| Formula | Space group | System | Functional | Unit cell dimension a [Å] | Unit-cell edge length c [Å] | Crystal density [g cm⁻³] | Average nearest-neighbor distance [Å] | min. O–1NN distance [Å] | Longest O bond length in the first coordination shell [Å] |
|---|---|---|---|---|---|---|---|---|---|
| HfO (hafnium monoxide) | P-62m | -3% uniaxial strain parallel to [11-20] | DFT-r2SCAN | 5.196 | 3.204 | 13.18 | 2.143 | 2.094 | 2.245 |